{"compound": "(0001)-oriented Sr3RhN3 surface", "space_group": "P6_3/m", "system": "7.9 Å thick film", "method": "r2SCAN", "calculated energy band gap [eV]": 0.00}